Simulation summary

According to r2SCAN+rVV10, F2KO4Y3 (01-11) [P-3m1] has a surface energy of 0.92 J/m2. At the DFT-r2SCAN level, Ir3O14Pb4Pt (10-11) [R-3m] shows a surface energy of 1.11 J/m2. At the DFT-r2SCAN level, MgO3S (10-10) [R-3] shows a surface energy of 0.44 J/m2. According to DFT-r2SCAN, CuLaSi (11-24) [P63/mmc] has a surface energy of 1.18 J/m2. At the DFT-r2SCAN level, CaLiLu31O46 (111) [P1] shows a surface energy of 1.13 J/m2. According to r2SCAN+rVV10, F6Ge2O2W (012) [Pc] (remark: perhaps lowered by a distortion) has a surface energy of 0.37 J/m2. At the DFT-r2SCAN level, BBe7Co4Ta3 (311) [Fm-3m] (NM calculation) shows a surface energy of 3.05 J/m2. At the DFT-r2SCAN level, GaRh2Zn (210) [Fm-3m] shows a surface energy of 2.16 J/m2. At the DFT-r2SCAN level, Cs2Nb2O10Sr2Ti (100) [Fmm2] shows a surface energy of 0.08 J/m2. According to DFT-r2SCAN, Hf11N15 (20-1) [C2/m] has a surface energy of 1.52 J/m2. According to DFT-r2SCAN, OTi3 (11-24) [P-31c] has a surface energy of 2.20 J/m2. According to DFT-r2SCAN, AgAu9Cu12Pd2 (001) [P4mm] has a surface energy of 0.91 J/m2. At the DFT-r2SCAN level, Ga8Pd3Tb3 (100) [Imm2] shows a surface energy of 1.13 J/m2. At the DFT-r2SCAN level, pyrochlore Hf2La2O7 (111) [Fd-3m] (remark: may be polar) shows a surface energy of 1.56 J/m2. According to r2SCAN+rVV10, As4Ga2SiZn (110) [I-42m] has a surface energy of 0.90 J/m2. At the r2SCAN+rVV10 level, the (103) surface of HgAl2SiAs4 [I-4] shows a surface energy of 0.84 J/m2.